[DD-PBE0 on HSE06 geometries] MgO (space group Fm-3m), Hf on Mg's site, charge 0, spin 1, about C2h symmetry, nucleus: Mg with 6 O at 2.07 to 2.11 Å, 3.05 Å from the atom with the most spin, mean of 2 alike (remark: the isotropic part lacks core polarization): isotropic hyperfine constant a(²⁵Mg) = -1.61 MHz, b(²⁵Mg) = (A∥ − a)/2 = -0.11 MHz